{"formula": "Ba₂YAg₅Se₆", "sg": "C2/m", "xc": "r2SCAN+rVV10", "energy above hull [meV/atom]": 0.0, "cohesive energy [eV/atom]": 4.10, "density [g/cm³]": 6.46}